Simulation summary

At the HSE06 level, the F-H pair (F_i–H_i) in monoclinic HfO2 (N↑ − N↓ equivalent to 0 μB at q = 0 and 1 μB at q = -1) (remark: one charge is never the lowest (negative U); from an extrapolated curve; such barriers missed their lab check, and real ones can be far lower) shows a classical barrier to electron trapping by the defect in charge state 0, from configuration-coordinate curves of 0.16 eV and a Marcus electron-capture barrier, q = 0 of 0.17 eV.